First-principles data

monoclinic HfO₂, F_O–Ca_Hf complex, charge 0, spin 1/2, on the O site with 3 Hf at a mean 2.08 Å, about C1 symmetry, nucleus: Hf with 7 O at 1.98 to 2.30 Å, 2.12 Å from the atom with the most spin; DD-PBE0 on HSE06 geometries (remark: this charge is never the stable one; the isotropic part lacks core polarization); ¹⁷⁷Hf isotropic hyperfine parameter a_iso: -22.6 MHz; ¹⁷⁷Hf dipolar HFC A_dip (A∥ = A_iso + 2A_dip): 1.82 MHz
HfZrO4 (Pc), Al on Hf's site next to F on O's site, polar orthorhombic phase, Hf and Zr in alternate (001) planes, charge +1, spin 1/2, on the O site with 2 Hf and 1 Zr at a mean 2.11 Å, about C1 symmetry, nucleus: Hf with 7 O at 2.01 to 2.46 Å, 2.46 Å from the atom with the most spin; PBEsol on HSE06 geometries (remark: a lower, rearranged state exists; the isotropic part lacks core polarization); ¹⁷⁷Hf isotropic hyperfine parameter a_iso: -8.93 MHz; ¹⁷⁷Hf dipolar HFC A_dip (A∥ = A_iso + 2A_dip): -0.51 MHz